* N$_2$NbOY (Pmc2$_1$): HSE06 formation energy from the elements -2.0 eV atom⁻¹
* Tm2Pd2In (P4/mbm): PET-OMat-S (machine-learned potential) formation energy from the elements -0.9 eV atom⁻¹
* B$_3$Mn (C2/m): MACE-MPA-0 (machine-learned potential) formation energy from the elements -0.3 eV atom⁻¹
* Y6PdPtAg4 (I4/mmm): r²SCAN formation energy from the elements -0.6 eV atom⁻¹
* Ni$_2$Se$_3$Sn (P$\bar{3}$m1): rev-vdW-DF2 (remark: doubtful: it includes the strain energy of another functional's geometry) formation energy from the elements -0.3 eV atom⁻¹
* CuPd$_2$Ta (I4/mmm): r²SCAN+SOC formation energy from the elements -0.3 eV atom⁻¹
* BeCdMg$_4$S$_3$Te$_3$ (Cm): PBEsol formation energy from the elements -0.9 eV atom⁻¹
* LaNiGe2 (Cmcm): PBEsol formation energy from the elements -0.8 eV atom⁻¹
* Al$_2$As$_6$BGa$_3$ (C2): PBEsol formation energy from the elements -0.2 eV atom⁻¹
* IrNb$_2$Si$_2$ (P4/mbm): r²SCAN+SOC formation energy from the elements -0.7 eV atom⁻¹
* TiNbAl3Pt3 (Pmm2): BEEF-vdW formation energy from the elements -0.6 eV atom⁻¹
* AsMo$_3$ (Pm$\bar{3}$n): r²SCAN formation energy from the elements 0.0 eV atom⁻¹